First-principles data

O6SiSnTi (space group P1, no. 1) / PBE (remark: doubtful: it includes the strain energy of another functional's geometry) / ΔH_mix relative to TiSi2O6 (C2) and TiSn2O6 (C2): 59.03 meV per atom